[r²SCAN] H_i in a-Sn-Zn-O (Sn:Zn = 2:1) (remark: a learned potential made the glass; not checked against measurements): standard deviation over sites of the lowest single-hop barrier (charge +1, the proton moves to another O) = 0.16 eV
[r²SCAN] one Cl atom replacing one O atom in a-InGaZnO4 at a reduced density of 5.24 g/cm³ (remark: a learned potential made the glass; not checked against measurements; only 4 of 8 sites gave a value; a lower hop is often missed; one hop doesn't show how mobile it is; the sites that gave a value needn't be typical): standard deviation over sites of the lowest single-hop barrier (charge +1, Cl moves to another place) = 0.79 eV
[HSE06] H_i in a-In-Sb-O (In:Sb = 5:1) (remark: a learned potential made the glass; not checked against measurements; only 4 of 12 sites gave a value; a larger cell would probably lower r2SCAN's barrier at most sites): standard deviation over sites of the lowest single-hop barrier (charge -1, from H on metal to a hydroxyl) = 0.12 eV
[HSE06 (relaxed in HSE06)] O vacancy that has trapped two H in amorphous In–Ga–Zn oxide of composition In:Ga:Zn = 3:1:2 (remark: a learned potential made the glass; not checked against measurements): standard deviation over sites of the lowest single-hop barrier (charge 0, H moves among the metals) = 0.23 eV